Task: estimate the CCSD(T)//ωB97X-D3(BJ) result for gaseous SiH2(OEt)2 (name: diethoxysilane) (remark: not checked against measurements).
Answer: VIE 10.59 eV and IP_ad 9.87 eV

Task: estimate the HSE06 ΔSCF result for a Si atom (bonded to 2 Si at 2.35 to 2.36 Å and 1 Ge at 2.37 Å; 2.3 Å from the defect's centre; 3.4 Å into the Si0.75Ge0.25 from the interface) at a Si vacancy (charge -1; spin moment 1 μB; 4.8 Å into the Si0.75Ge0.25 from the interface) in a stack of SiO2/Si0.75Ge0.25(001) system with the in-plane lattice parameter fixed to that of Si (remark: atoms' shifts narrowly missed their lab check; one small model of the interface; the alloy is an ordered stand-in; the mean of any spin-split line; includes a move of the unpaired electrons, which photoemission may not show; the frozen core made Si's shifts 12% too large in test molecules; not converged with the cell's size).
Answer: Si 2p core-level shift relative to the same atom in the defect-free structure -1.02 eV

Q: What does harmonic transition-state theory on rev-vdW-DF2 give for the reaction AlBrCl* → AlBr* + Cl* on Al-terminated γ-TiAl(110) (remark: this method missed its lab check on barriers)?
A: The lg(k_fwd/s⁻¹) at 200 °C is 9.0, the lg(k_fwd/s⁻¹) at 300 °C is 9.6, the lg(k_fwd/s⁻¹) at 400 °C is 10.1 and the log₁₀(k_−1/s⁻¹), reverse step, per site with θ = 1 for each reacting adsorbate, T = 300 °C is 11.7.

Q: What does r2SCAN+rVV10 give for Si(OEt)4 adsorbed on bare C54-TiSi2(001) (0.64 intact molecules per nm²) (remark: the thin slab distorts; the surface is metastable, as it has a lower form)?
A: The d(Si_ads–Si_surf), shortest is 2.44 angstrom, the shortest O-Ti bond length between adsorbate and surface is 2.01 angstrom, the largest change in silicon-oxygen bond length on adsorption is 0.271 angstrom, the largest change in carbon-oxygen bond length on adsorption is -0.029 angstrom and the largest change in carbon-hydrogen bond length on adsorption is 0.016 angstrom.

Task: estimate the detailed balance with unit sticking on optB88-vdW//rev-vdW-DF2 result for CH3NCCH2/NiSi2(111) (Si-terminated) (remark: the same calculation in rev-vdW-DF2 missed its lab check on binding energies).
Answer: log10 of the desorption rate constant in s⁻¹ at 200 °C -2.8, log10 of the desorption rate constant in s⁻¹ at 300 °C 0.9 and log10 of the desorption rate constant in s⁻¹ at 400 °C 3.6

Task: estimate the HSE06 (relaxed in HSE06) result for interstitial O in non-crystalline In-Ga oxide of metal ratio In:Ga = 1:5 (at a site where it rests at charge 0 as a peroxide ion, with O bonded to Ga at 1.96 Å, Ga at 1.98 Å, and O bonded to In at 2.06 Å, In at 2.26 Å, Fermi level at the conduction band minimum, against ½O2) (remark: a learned potential made the glass; not checked against measurements, and a related check on crystals missed; one site in one model).
Answer: formation energy in charge state 0 1.10 eV, formation energy in charge state -1 0.10 eV and formation energy in charge state -2 -1.74 eV

Task: estimate the RPBE//rev-vdW-DF2 result for RhCl(CO) adsorbed on Rh(211) (remark: the same calculation in rev-vdW-DF2 missed its lab check).
Answer: formation energy E_f with respect to solid rhodium and gaseous CH4, H2O, HCl and H2 0.43 eV

Task: estimate the DD-PBE0 on HSE06 geometries result for the Al(Zr)–v(O) complex in HfZrO4 (Pc) (polar orthorhombic phase, Hf and Zr in alternate (001) planes, charge +2, spin 1/2, on the O site with 2 Hf and 2 Zr at a mean 2.19 Å, about C1 symmetry, nucleus: Hf with 7 O at 2.02 to 2.34 Å, 2.34 Å from the atom with the most spin) (remark: the isotropic part lacks core polarization).
Answer: A_iso(¹⁷⁷Hf) -7.28 MHz and dipolar ¹⁷⁷Hf hyperfine coupling constant T (A∥ = a_iso + 2T) 0.27 MHz

Q: What does ωB97M-V//ωB97X-D3(BJ) give for dissociative ionization of gaseous NiBr by electron impact to give Ni + Br⁺ + 2 e⁻ (remark: not checked against measurements; includes a large, rough spin-orbit shift)?
A: The thermodynamic threshold energy at 0 K is 15.16 eV.

Q: What does PBEsol + transition-state theory with r2SCAN vibrations give for the Si adatom on the Ca/Si-terminated (001) surface of CrB-type CaSi (bulk-terminated surface) (remark: the same calculation in r2SCAN missed its lab check on pure metals' adatoms; a lower path may exist; this ideal face wouldn't be stable in equilibrium)?
A: The log10 of the defect diffusion coefficient in cm²/s at 300 °C perpendicular to [100] is -15.6.

Task: estimate the r2SCAN+rVV10 result for a stack of MoSe2, WSe2 and MoSe2 (bottom to top) in AbA BaB AbA stacking (sites lettered from the bottom, anions in capitals, strained to a common lattice) (remark: not checked against measurements).
Answer: areal density of electrons transferred upward from layer 1 to layer 2 -1.13 ×10¹² cm⁻² and areal density of electrons transferred upward from layer 2 to layer 3 1.13 ×10¹² cm⁻²

Task: estimate the r2SCAN+rVV10 result for the rutile phase of TiO2 ((101)-oriented film, 50% of the strain needed to match MoO2, P1 symmetry) (remark: not checked against measurements; its symmetry isn't settled).
Answer: strain energy E_strain relative to the zero-stress cell 28.8 meV per formula unit, average in-plane normal stress (positive in tension) 6.6 GPa, film in-plane strain set through the basal cell parameter (positive in tension) 2.88 % and in-plane misfit strain from the c lattice constant (tensile positive) -2.88 %

Q: What does transition-state theory on optB88-vdW//r2SCAN+rVV10 give for the reaction O-H* + Hf(MeCp)2Me2 → O-Hf(MeCp)Me2* + MeCpH (Hf(MeCp)2Me2 = dimethylbis(methylcyclopentadienyl)hafnium) on hydroxylated monoclinic ZrO2(-111), with 4.5 bridging OH per nm² (1.33 nm² cell, gas at 10 Pa) (remark: r2SCAN+rVV10 missed its lab check on sticking probabilities; a lower path may exist; with estimated vibrations)?
A: The log10 k_fwd (k_fwd in s⁻¹, adsorbed reactant) at 250 °C is 1.7.

Task: estimate the LAK on r2SCAN geometries result for an O atom (bonded to 1 Ga and 3 Zn; 2.99 Å from the defect) at interstitial H (charge +1; as a hydroxyl; nearest metals Zn at 2.3 Å, Zn at 2.3 Å, Zn at 2.6 Å, Zn at 2.6 Å and In at 2.8 Å) in non-crystalline InGaZnO4 (remark: such values missed their lab check; a learned potential made the glass).
Answer: oxygen-17 quadrupolar coupling C_Q 1.67 MHz

Q: What does a mean-field microkinetic model on optB88-vdW//rev-vdW-DF2 (worse than guessing on published processes) give for thermal ALD of Ni2Si on Ni-terminated δ-Ni2Si(100) (axes b < a < c) from Ni(EtCp)2, then SiH4, then H2 (doses: 10 Pa for 2 s then 100 Pa for 10 s then 100 Pa for 10 s, with 5 s purges) (remark: this model missed its lab check; growth from the precursor alone may be false; the model has no sink for the precursor's carbon, so any that stays limits growth; saturation is unsure, as dense layers rebuild the surface; no growth of Ni2Si, with solid SiC favoured; that may be false, as this functional puts deposition too far uphill)?
A: The net growth per cycle of nickel at a deposition temperature of 100 °C is 0.12 atoms/nm² and the net growth per cycle of silicon at a deposition temperature of 100 °C is 0.23 atoms/nm².

Q: What does ωB97M-V/SMD//B3LYP-D4 give for the second transition state in the aqueous cleavage of the Ti-N bond of Ti(OOH)(OH)2-NHTi(OH)3 (a cluster model of titanium nitride in peroxide) by HCl (3 further explicit waters, etchant at 1 mol/L, its parts already together, a path on which the metal first binds the new group; at this point: Ti-N breaks)?
A: The Wiberg bond index of the Ti–N bond to the leaving group is 0.05, the intrinsic atomic orbital (IAO) charge on the Ti center is 1.37 e and the intrinsic atomic orbital (IAO) charge of the departing nitrogen is -0.89 e.

Task: estimate the LAK on r2SCAN geometries result for an In atom (bonded to 5 O; to 4 O without the defect; 3.12 Å from the defect) at interstitial H (charge +1; as a hydroxyl; nearest metals In at 2.8 Å, Ga at 2.9 Å, In at 2.9 Å, In at 3.1 Å and In at 3.1 Å) in a-InGaO (In:Ga = 3:1) (remark: such values missed their lab check, which had only other elements; a learned potential made the glass; includes a lasting rearrangement of the glass; the sign means little, as η is near 1).
Answer: C_Q (e²qQ/h) of ¹¹⁵In -107 MHz

Task: estimate the HSE06 on r2SCAN geometries result for a Zn atom (bonded to 4 O; 2.51 Å from the defect) at interstitial H (charge +1; as a hydroxyl; nearest metals Zn at 2.5 Å, Zn at 2.5 Å, In at 2.7 Å, Ga at 2.9 Å and Zn at 3.0 Å) in amorphous In-Ga-Zn oxide (In:Ga:Zn = 1:3:6) (remark: such values missed their lab check; a learned potential made the glass; the structure isn't a minimum in HSE06).
Answer: zinc-67 quadrupolar coupling C_Q 31.2 MHz

Task: estimate the LAK on r2SCAN geometries result for an O atom (bonded to 2 Ga and 1 Zn; 3.69 Å from the defect) at an O vacancy holding two H (charge +2; as one H on metal and a hydroxyl; the missing O was bonded to 2 Ga and 2 Zn; nearest metals Ga at 1.8 Å, Zn at 2.6 Å, Zn at 2.9 Å, Ga at 3.0 Å and Zn at 3.1 Å) in amorphous Ga-Zn oxide (Ga:Zn = 1:1) (remark: such values missed their lab check; a learned potential made the glass).
Answer: oxygen-17 quadrupolar coupling C_Q 6.27 MHz

Task: estimate the transition-state theory on optB88-vdW//r2SCAN+rVV10 result for RuO4 adsorbed on a full inhibitor layer of methanethiol (bound by MeSH → CH3S* + ½ H2; 6.3 per nm²) on clean Ru(0001) (cell footprint 1.57 nm², gas pressure set to 10 Pa) (remark: not checked against measurements; the adsorbed precursor is ionized, so this holds only at about one per cell; with estimated vibrations).
Answer: log10 of the fractional coverage of physisorbed or chemisorbed intact molecules in equilibrium with the gas at 250 °C, not counting reactions -0.1

Q: What does harmonic transition-state theory on rev-vdW-DF2 give for the SiH3SiH2SiH2* ⟶ SiH2SiH2* + SiH3* dissociation on the mixed Ru/Si-terminated (110) facet of RuSi (CsCl type) (remark: this method missed its lab check on barriers; a bond is so stretched that an adsorbate may be little more than its pieces; the saddle has no imaginary mode on a rigid slab; an earlier saddle may be higher; further bonds break past the saddle)?
A: The log₁₀(k_−1/s⁻¹), reverse step, per site with θ = 1 for each reacting adsorbate, T = 300 °C is 3.1.

Task: estimate the r²SCAN result for an O atom (bonded to 3 In and 1 Zn; 3.25 Å from the defect) at an O vacancy (charge +2; the missing O was bonded to 2 In and 2 Zn; nearest metals In at 2.2 Å, In at 2.3 Å, Zn at 2.4 Å, Zn at 2.8 Å and Zn at 3.0 Å) in a-In–Ga–Zn–O with cation ratio In:Ga:Zn = 3:1:1 (remark: not checked against measurements; a learned potential made the glass; without the cell's charged background, about 0.2 eV higher per unit of positive charge; with the core hole its sign may differ).
Answer: initial-state contribution to the O 1s binding energy shift from the average over O atoms in the defect-free film -0.07 eV and initial-state O 1s core-level shift (CLS) from the same atom's binding energy in the pristine structure 0.19 eV

Q: What does RPBE on rescaled PBEsol geometries give for the (7 -1 1) surface of TiN (Fm-3m) (unreconstructed, vicinal to (100), second lowest-energy edge termination in PBEsol at midway chemical potentials, whose least coordinated atom is Ti with 3 neighbours, with 0.5 fewer N atoms per period than the crystal and its terraces would have) (remark: not checked against measurements)?
A: The workfunction is 3.04 eV.

Task: estimate the r2SCAN+rVV10 result for non-polar orthorhombic (Pbcn) HfO2 with Cd on 9.38% of the cation sites and compensating vacancies on 4.69% of the O sites (stress-free, one quasi-random Hf29Cd3O61 cell) (remark: not checked against measurements).
Answer: minimum pseudocubic lattice parameter 4.943 angstrom, length of the middle pseudocubic axis 5.230 angstrom and longest pseudocubic lattice parameter 5.677 angstrom